Task: estimate the r2SCAN meta-GGA result for a neutral B interstitial in Ta2Hf5C7 (No. 2) (supercell of 28 atoms).
Answer: N(E) within ~0.4 eV of E_F 0.216 states/eV per atom

Task: estimate the r2SCAN meta-GGA result for a Ga atom occupying an Al lattice site in Sn2Al3CoSc3 (No. 157) (1/9 substitution).
Answer: N(E) within ~0.4 eV of E_F 0.418 states/eV per atom

Task: estimate the v2-sregTM result for neutral W on the Mo site (next to 8 Mo) in Mo8W (No. 139) (supercell of 27 atoms).
Answer: N(E) within ~0.4 eV of E_F 0.615 states/eV per atom

Task: estimate the HSE06 hybrid DFT result for a neutral Ag-on-In antisite in ZrAg2In (P4mm) (32-atom cell).
Answer: N(E) within ~0.4 eV of E_F 0.509 states/eV per atom

Q: What does WC give for the neutral B vacancy (next to 2 N) in B3NPAs (No. 8) (supercell of 24 atoms)?
A: The N(E) within ~0.4 eV of E_F is 0.191 states/eV per atom.

Q: What does HISS give for GaY3N (No. 221)?
A: The N(E) within ~0.4 eV of E_F is 0.355 states/eV per atom.

Task: estimate the r2SCAN meta-GGA result for Sn2In6AgAu7 (No. 25).
Answer: N(E) within ~0.4 eV of E_F 0.315 states/eV per atom

Task: estimate the DFT-LDA result for the neutral C self-interstitial in Ti2Hf5C7 (No. 2) (supercell of 42 atoms).
Answer: N(E) within ~0.4 eV of E_F 0.171 states/eV per atom